DFT results

Within PET-OMAD-S (machine-learned potential), tetragonal ZnMg2N2 (No. 139) is found to have a volume of 11.8 Å³/atom.

Within DFT-HSE06, V substituting for Ga in rock-salt GaN (Fm-3m) (1 in 16) is found to have a calculated gap between filled and empty levels of 1.035 eV, a net spin moment of the cell of 2 μB and a largest spin moment on one atom of 1.871 μB.

The (110) surface of Ba2Cd (I4/mmm) (14.8 Å film) was studied in HISS, where its calculated band gap equals 0.00 eV.

Within r2SCAN+SOC, the (11-20) facet of hexagonal InSc2Se (No. 194) (9.1-Å-thick slab) (remark: doubtful: it includes the strain energy of another functional's geometry) is found to have a surface energy of 0.99 J/m2.

Within DFT-PBEsol, tetragonal PdCs2H4 (No. 136) is found to have a calculated band gap of 2.98 eV.

Within TM, Hg substituting for Al (next to 2 Ni and 6 Ru) in Ru6NiAl7 (R-3) (1 in 14) (remark: doubtful: it includes the strain energy of another functional's geometry) is found to have a substitution energy of 3.06 eV.

monoclinic Cu4Si2Se5S (No. 8) was studied in DFT-PBEsol, where its mean electron mass equals 0.11 m_e.

The neutral point defect V(In) (10-fold site) in hexagonal In6SrBa4 (No. 187) (periodic cell with 33 atoms) was studied in rMS-RPBEl, where its density of states within about 0.4 eV of the Fermi level equals 0.678 states/eV per atom.

The (010) surface of TaNb2Mo3 (Cmm2) (11.4 Å film) was studied in HISS, where its calculated band gap equals 0.00 eV.

A neutral I vacancy (site 1 of 2) in Na2TlBiI6 (R3) (30-atom cell) was studied in r2SCAN+D3(BJ), where its net spin moment of the cell equals 1 μB and its largest spin moment on one atom equals 0.393 μB.

Within r2SCAN+rVV10, MoSnSe4 (Pmmn) is found to have a volume of 23.7 Å³/atom.

Within DFT-r2SCAN, orthorhombic GaNiSc (No. 74) is found to have a density of states within about 0.4 eV of the Fermi level of 0.633 states/eV per atom.

Within r2SCAN+rVV10, the point defect Fe(Co) (next to 2 Co, 4 Cr and 6 Hf) in orthorhombic CoCrHf (No. 38) (sublattice concentration 1/12) (remark: doubtful: it includes the strain energy of another functional's geometry) is found to have a substitution energy of 0.39 eV.

The (001) facet of orthorhombic MoZrSi (No. 62) (16.3-Å-thick slab) was studied in DFT-r2SCAN, where its surface energy equals 2.53 J/m2.

Within DFT-HSE06, trigonal CaBaLi2P2 (No. 164) is found to have a calculated smallest direct gap of 1.724 eV and a hole mass (harmonic mean over directions) of 0.268 m_e.

Within DFT-HSE06, the point defect Zn(Ga) (2-fold site) in tetragonal Ga5Fe (No. 140) (sublattice concentration 1/20) (remark: doubtful) is found to have a net spin moment of the cell of 9.363 μB.

Within DFT-PBEsol, triclinic Sr2Ba4O5N (No. 1) (dopant pair: middle) (remark: doubtful: the cell, or its vacuum, may be too small for this result) is found to have an interaction energy of the pair (negative for attraction) of -0.101 eV.

Within DFT-PBEsol, the (100) surface of Pb5S4Se (I4/m) (9.4 Å film) is found to have a surface energy of 0.35 J/m2.

The (11-20) facet of trigonal TaWVC3 (No. 156) (6.1-Å-thick slab) was studied in PET-OMAD-S (machine-learned potential), where its surface energy equals 2.94 J/m2.

orthorhombic SnPbZn2Rb4 (No. 38) was studied in MACE-MPA-0 (machine-learned potential), where its energy of formation equals -0.11 eV/atom.

Within BLYP, the neutral point defect Pb(Y) (8-fold site) in hexagonal Pb3NiY5 (No. 193) (36-atom supercell, referenced to the pure elements) (remark: doubtful: it includes the strain energy of another functional's geometry) is found to have a defect formation energy of 1.32 eV.

The neutral point defect V(Ir) in orthorhombic IrMoSi (No. 62) (24-atom supercell, referenced to the pure elements) was studied in DFT-HSE06 (remark: doubtful: it includes the strain energy of another functional's geometry), where its defect formation energy equals 2.64 eV.

The neutral point defect V(Nb) in monoclinic TiNb2HfO8 (No. 5) (36-atom supercell, referenced to the pure elements) was studied in vdW-DF-C09 (remark: doubtful: it includes the strain energy of another functional's geometry), where its defect formation energy equals 0.80 eV.

Within optB86b-vdW, the (001) facet of tetragonal AgYS2 (No. 113) (8.2-Å-thick slab) is found to have an ionization energy of 5.66 eV.